Simulation summary

* reaction W(CH3)2* + H* → W(CH3)* + CH4* on the W(110) surface: rev-vdW-DF2 (remark: this method missed its lab check) activation barrier from the separately adsorbed reactants 1.99 eV
* Si(nPr)Cl3 adsorbed on bare Ru(0001), coverage 0.99 per nm², intact: r2SCAN+rVV10 (remark: at best metastable, as a reacted form is lower in r2SCAN+rVV10) net Bader charge on the adsorbate -0.05 e, work function change on adsorption -1.04 eV
* one Fe atom on free-standing monolayer h-BN with a four-atom hole (one N and its three neighbours): rev-vdW-DF2 on r2SCAN+rVV10 geometries (remark: not checked against measurements; leaving the opening costs more) barrier to pass through the sheet from where it lands 0.03 eV
* gas-phase electron-impact dissociative ionization TaF4(NH2) + e⁻ → NH2⁺ + TaF4 + 2e⁻: PBE0-D3(BJ)//ωB97X-D3(BJ) (remark: not checked against measurements) thermochemical threshold energy at 0 K 15.23 eV
* polar orthorhombic (Pca21) HfO2 with Sc on 6.25% of the cation sites and compensating vacancies on 1.56% of the O sites, (001) film at -3% biaxial strain, one quasi-random Hf30Sc2O63 cell, uniform polarization reversal with oxygen crossing the cation planes, through Pbcm: PBEsol (remark: not checked against measurements) switching barrier 121.6 meV per formula unit, energy of the reversed state relative to the start, with the dopants left in place 1.6 meV per formula unit, spontaneous polarization (half the charge switched along c) 66.2 μC/cm²
* otherwise clean Si (001)-2×1 surface with −3.0% in-plane lattice strain, reaction SiH2Cl* → SiHCl* + H* (decomposition of an adsorbed fragment; the group's H moves to a surface Si atom that is two bonds from its site, and its Si atom bonds to a surface Si atom that is two bonds from its site) at the two atoms of one dimer (Si-SiH2Cl and Si-Cl), 2.22 nm² cell: r2SCAN+rVV10 (remark: the saddle may be that of another motion) zero-point correction to the activation barrier -0.04 eV
* AlMe2Cl adsorbed on bare monoclinic ZrO2(001), coverage 0.93 per nm², intact: r2SCAN+rVV10 (remark: the surface is metastable, as it has a lower form; at best metastable, as a reacted form is lower in r2SCAN+rVV10; a bond of the surface opens) shortest bond from adsorbate Cl to surface Zr 2.56 Å, shortest bond from adsorbate Al to surface O 1.78 Å, largest change in Al-Cl bond length on adsorption 0.281 Å, largest change in Al-C bond length on adsorption 0.029 Å
* monoclinic hafnium oxide, substitutional Cu on the Hf site, charge +1, spin 1, about C1 symmetry: r2SCAN on HSE06 geometries (remark: a lower, rearranged state exists; the ground state is unsure) net spin on all the Cu atoms 0.04 electrons, net spin on all the Hf atoms -0.06 electrons, net spin on all the O atoms 2.02 electrons
* gas-phase dissociative electron attachment e⁻ + HfCp(NMe2)2 → Hf(NMe2)2 + Cp⁻: r2SCAN-D4//ωB97X-D3(BJ) (remark: not checked against measurements) thermochemical threshold energy at 0 K 2.70 eV
* amorphous In-Ga-Zn-O (In:Ga:Zn = 3:1:2), Zn atom (bonded to 5 O; 3.65 Å from the defect) at an O vacancy (charge +2; the missing O was bonded to 1 In and 2 Zn; nearest metals Zn at 2.2 Å, In at 2.6 Å, Zn at 2.9 Å, Zn at 3.2 Å and In at 3.2 Å): HSE06 on r2SCAN geometries (remark: such values missed their lab check; a learned potential made the glass; the sign means little, as η is near 1) quadrupole coupling C_Q of ⁶⁷Zn -31.1 MHz
* bixbyite scandium oxide: RPBE//rev-vdW-DF2 (remark: not checked against measurements) harmonic enthalpy of formation at 298 K (from solid Sc and O2 gas at 1 bar) -3.344 eV/atom
* non-crystalline InGaZnO4, O atom (bonded to 1 In, 1 Ga and 2 Zn at 1.87 to 2.15 Å), defect-free, quenched sample 3: LAK on r2SCAN geometries (remark: such values missed their lab check; a learned potential made the glass) quadrupole coupling C_Q of ¹⁷O -1.41 MHz
* zincblende Al0.67Sc0.33N with 8.33% of the cations replaced by Mg and 8.33% of the anions by O, stress-free, one quasi-random Al28Sc16Mg4N44O4 cell: r2SCAN+rVV10 (remark: not checked against measurements) lattice constant a 4.550 Å
* amorphous-Al2O3/β-Ga2O3(-201) stack, Al atom (bonded to 3 O at 1.75 to 1.77 Å and 1 F at 1.83 Å; bonded to the added F; 0.5 Å into the amorphous Al2O3 from the interface) at an O vacancy with added F (charge +1; 0.9 Å into the amorphous Al2O3 from the interface) in a stack: r2SCAN ΔSCF on HSE06 geometries (remark: atoms' shifts narrowly missed their lab check; one small model of the interface; the glass has partly ordered; the frozen core made Al's shifts 12% off in test molecules) core-level Al 2p binding-energy shift (relative to the mean line inside the amorphous Al2O3 without the defect) 1.09 eV
* formation of [CaCl(H2O)6]⁺ from [Ca(H2O)8]²⁺ and Cl⁻ in aqueous solution with release of 2 H2O: r2SCAN-D4/SMD//B3LYP-D4 with 12 explicit outer waters (remark: the same calculation in ωB97M-V/SMD missed its lab check; the method's mean absolute error on like measurements is 1.9 log units) log10 of the binding constant at 25 °C -1.3
* h-boron nitride, H in an interstitial position, at the measured lattice, charge 0, spin 1/2, about C3v symmetry, nucleus: B with 1 H at 1.37 Å and 3 N at 1.48 Å, 1.37 Å from the atom with the most spin: HSE06 (remark: this charge is never the stable one; in a test radical the isotropic part was over 25% off the all-electron value) principal ¹¹B hyperfine value (smallest in size) -10.4 MHz, principal ¹¹B hyperfine value (middle in size) -37.0 MHz, principal ¹¹B hyperfine value (largest in size) -37.0 MHz, core-polarization part of the isotropic ¹¹B hyperfine coupling -5.97 MHz
* bixbyite indium oxide (No. 206), substitutional Mn on the In site, charge 0, spin 2, on the In site with 6 O at a mean 2.19 Å, about C2 symmetry, nucleus: In with 6 O at 2.13 to 2.25 Å, 3.31 Å from the atom with the most spin, mean of 2 alike: r2SCAN on HSE06 geometries quadrupole coupling eQVzz/h of ¹¹⁵In 103 MHz, net spin on the atom (in its Voronoi cell) 0.005 electrons
* gas-phase dissociation tBu → Me2C=CH2 + H, parent molecule: tert-butyl radical: CCSD(T)//ωB97X-D3(BJ) (remark: not checked against measurements) bond dissociation energy at 0 K 1.48 eV
* amorphous HfO2 on amorphous InGaZnO4, O atom (bonded to 1 H at 0.97 Å and 2 In at 2.11 to 2.14 Å; bonded to the added H; 5.0 Å into the amorphous InGaZnO4 from the interface) at interstitial H (charge +1; 5.8 Å into the amorphous InGaZnO4 from the interface) in a stack: HSE06 (remark: one small model of the interface; includes a wider rearrangement of the stack) intrinsic-atomic-orbital (IAO) charge of O (ground state) -0.77 e
* gas-phase EI fragmentation SnBrI2 + e⁻ → [SnI2]⁺ (rearrangement ion) + Br + 2e⁻: B2GP-PLYP-D3(BJ)//ωB97X-D3(BJ) (remark: not checked against measurements) thermochemical threshold energy at 0 K 10.21 eV
* one Pt atom on an unsupported 1H-MoS2 monolayer in which a single Mo is replaced with Nb, where it lands, in a periodic sheet of 81 atoms: HSE06+rVV10 on r2SCAN+rVV10 geometries highest filled level relative to the vacuum (on the atom's side) -6.11 eV, lowest empty level relative to the vacuum (on the atom's side) -5.49 eV
* zinc blende ZnO with Be on 33.3% of the cation sites, stress-free, one quasi-random Zn32Be16O48 cell: r2SCAN+rVV10 mean Bader charge of Zn 1.28 e, mean Bader charge of Be 1.76 e, mean Bader charge of O -1.44 e
* clean Mo(110), reaction Ru(PhEt)(Et-chd) → C16H21Ru* + H* (by C-H scission; Ru(PhEt)(Et-chd) = (1-ethyl-1,4-cyclohexadiene)(ethylbenzene)ruthenium), 1.12 nm² cell, gas at 10 Pa: transition-state theory on optB88-vdW//r2SCAN+rVV10 (remark: r2SCAN+rVV10 missed its lab check on sticking probabilities; assumes that the H is carried off; crowded by its periodic images; the adsorbed molecule has a nearly broken bond) log10 of the net rate per site in s⁻¹, ignoring competing reactions (150 °C) 4.2, log10 of the net rate per site in s⁻¹, ignoring competing reactions (250 °C) 4.1, log10 of the net rate per site in s⁻¹, ignoring competing reactions (350 °C) 4.1, log10 of the net rate per site in s⁻¹, ignoring competing reactions (450 °C) 4.0
* substitutional defect Co_Mo in an unsupported 2H-MoS2 sheet one monolayer thick: rev-vdW-DF2 (remark: a lower bound, as the guest's own compounds aren't counted; not checked against measurements) formation energy when neutral (Mo-rich, with Co from hcp Co) 4.04 eV, formation energy when neutral (S-rich, with Co from hcp Co) 1.36 eV
* amorphous Si3N4 with 4.3 NH2 and 4.3 NH per 100 Å² of surface, reaction [C2H3O2]* + Ru(PhEt)(Et-chd) → [C2H3O2]Ru(PhEt)* + Et-chd (Ru(PhEt)(Et-chd) = (1-ethyl-1,4-cyclohexadiene)(ethylbenzene)ruthenium) at a full inhibitor layer of acetic acid (bound by AcOH + NH2* → C2H3O2* + NH3; 4.3 per nm²), 1.16 nm² cell, gas at 10 Pa: transition-state theory on HSE06-D3(BJ)//r2SCAN+rVV10 (remark: not checked against measurements; crowded by its periodic images; from a constrained structure, not a true saddle; its edge-sharing tetrahedra may be unusually reactive; one patch of a glass that a learned potential made; the products lie above the transition state; the slab has a lower form; with estimated vibrations) Arrhenius activation energy of the reaction from the adsorbed state (250 °C) 2.61 eV, log10 of the rate constant of the reaction from the adsorbed state in s⁻¹ (250 °C) -9.6
* aqueous [VO(OH)(H2O)4]²⁺, octahedral, singlet: ωB97M-V/SMD//B3LYP-D4 with 12 explicit outer waters mean total intrinsic atomic orbital charge on the outer waters 0.84 e
* pair of neutral K and Cu atoms in vacuum, lowest electronic state found, head-on collision, by centre-of-mass energy: scalar-relativistic CCSD(T) (remark: not checked against measurements) distance of closest approach (at 1000 eV) 0.508 Å, distance of closest approach (at 3000 eV) 0.3385 Å
* wurtzite zinc oxide (No. 186), substitutional Ga on the Zn site, in its lowest form at each charge: r2SCAN (remark: not checked against measurements) relaxation volume (charge +1, Fermi level at the valence band top) 1.5 Å³, relaxation volume (charge +1, Fermi level at the conduction band bottom) 3.2 Å³, slope of the formation energy with tensile biaxial strain in the (001) plane (charge +1, Fermi level at the valence band top) -27 meV/%, slope of the formation energy with tensile strain under uniaxial stress along [100] (charge +1, Fermi level at the valence band top) -7 meV/%
* amorphous In-Ga-Zn-O (In:Ga:Zn = 5:1:3), In atom (bonded to 6 O; 2.96 Å from the defect) at interstitial H (charge -1; as a hydroxyl; nearest metals Zn at 2.6 Å, In at 2.6 Å, Zn at 3.0 Å, In at 3.0 Å and In at 3.2 Å): HSE06 on r2SCAN geometries (remark: such values missed their lab check, which had only other elements; a learned potential made the glass; it may ionize in a larger cell; metals trap two of the electrons, and in HSE06 such forms are almost never as stable as charge +1; includes a lasting rearrangement of the glass) quadrupole coupling C_Q of ¹¹⁵In 280 MHz
* Cl at the Σ5 (210)[001] symmetric tilt grain boundary in fcc Ir, one solute atom per 0.83 nm²: PBEsol (remark: the same calculation in r2SCAN missed its lab check) segregation energy from a substitutional site in bulk Ir (negative if bound) (most stable site) -1.78 eV
* a-Al2O3 with an OH site density of 7.2 sites/nm², reaction O-H* + Hf(NMe2)4 → O-Hf(NMe2)3* + HNMe2 (Hf(NMe2)4 = tetrakis(dimethylamido)hafnium) at a full inhibitor layer of ethanol (bound by EtOH + OH* → C2H5O* + H2O; 5.4 per nm²), less one molecule per cell,, 1.11 nm² cell, gas at 10 Pa: transition-state theory on r2SCAN+rVV10 (remark: not checked against measurements; from a constrained structure, not a true saddle; one patch of a glass that a learned potential made; the slab has a lower form; with estimated vibrations) log10 of the net rate per site in s⁻¹, ignoring competing reactions (150 °C) -13.3, log10 of the net rate per site in s⁻¹, ignoring competing reactions (250 °C) -11.8, log10 of the net rate per site in s⁻¹, ignoring competing reactions (350 °C) -10.8
* a-SiO2 with an OH site density of 4.1 sites/nm², reaction O-H* + SiMe2(C2H4CF3)(NMe2) → O-SiMe2(C2H4CF3)* + HNMe2 (SiMe2(C2H4CF3)(NMe2) = (dimethylamino)dimethyl(3,3,3-trifluoropropyl)silane), 1.45 nm² cell: rev-vdW-DF2//r2SCAN+rVV10 (remark: not checked against measurements; one patch of a glass that a learned potential made; the slab has a lower form) reaction energy (from the separated reactants to the adsorbed products) -1.46 eV, reaction energy (from the separated reactants to the separated products) -1.03 eV, desorption energy of the gaseous product 0.43 eV